Computed values

We ran r²SCAN+rVV10 on NaAsS2 (P21/c) and found that its formation energy per atom is -0.7 eV atom⁻¹.

We ran DFT (r2SCAN) on YIr2P (I41/amd) and found that its formation energy per atom is -1.1 eV atom⁻¹.

When Li2GeS3 (Cmc21, no. 36) is calculated with hybrid DFT (HSE06), the calculated smallest direct gap is 3.76 eV.

When KIn2Sb2 (C2/m, no. 12) is calculated with r²SCAN+rVV10, the elongation of the equilibrium crystal habit is 1.09, the equilibrium crystal shape (ECS) flatness is 1.036, the surface area fraction of the dominant form on the equilibrium crystal shape is 20 %, the weighted surface energy of the Wulff shape is 0.41 J/m2, the nanoparticle formation energy (size 5 nm) is -0.234 eV atom⁻¹ and the Wadell sphericity of the Wulff polyhedron is 0.95.

When the (105) surface of TbRh2Ge2 (I4/mmm) is calculated with DFT (r2SCAN), the specific surface energy is 1.4 J/m2.

When Ti2ZnN (Cmcm, no. 63) (compare: mixture) is calculated with RPBE against the same mixture relaxed again, the energy above the competing-phase mixture (RPBE) is -19 meV/atom.

When NdNiP2 (Pnma, no. 62) is calculated with DFT (r2SCAN), the bulk modulus B is 105 GPa.

We ran HSE06+D3 on α-Dy2S3 (remark: 4f levels left out) and found that its calculated smallest direct gap is 1.15 eV and its calculated E_g (with SOC) is 1.13 eV. Experiment gives it a band gap of 1.77 eV (orthorhombic).

We ran DD-r²SCANH on NOClF4 (I4cm, no. 108) and found that its DD-r2SCANH minimum direct gap minus fundamental gap is 0.00 eV.

When CaRhAu (Imma, no. 74) is calculated with DFT (r2SCAN), the formation energy per atom is -0.6 eV atom⁻¹.

We ran DFT (r2SCAN) on the N interstitial (N_i) in Ca4Pd3Cu (Pmm2, no. 25) and found that its excess volume of the cell with one added N atom over the pristine cell is -4.6 Å^3 and its N-induced change in net cell magnetic moment (one atom added) is 0.00 μ_B.

When the H interstitial (H_i) in Hf5Al3N (P63/mcm, no. 193) is calculated with DFT (r2SCAN), the binding energy E_b of one inserted H atom is 0.51 eV, the excess volume of the cell with one added H atom over the pristine cell is 1.2 Å^3 and the H-induced change in net cell magnetic moment (one atom added) is 0.00 μ_B.

When the (110) facet of SmFe6Ga6 (Immm, no. 71) is calculated with DFT (r2SCAN), the specific surface energy is 1.7 J/m2.

When Zn2TeSe (I-42d) is calculated with r²SCAN+rVV10, the ρ_calc is 5.57 g/cm3, the decomposition energy (negative if stable) is 14 meV/atom and the E_coh is 2.81 eV atom⁻¹.

We ran DFT (r2SCAN) on the (001) facet of WAl (P4/nmm, no. 129) and found that its adsorption energy of H2O calculated with the r²SCAN functional is -0.59 eV, its adsorption energy of NH3 calculated with the r²SCAN functional is -0.86 eV and its H2O adsorption energy minus NH3 adsorption energy with the r2SCAN meta-GGA functional is 0.269 eV.

We ran DFT (r2SCAN) on Sr2ZnAl3 (Cm) and found that its calculated band gap E_g is 0.0 eV.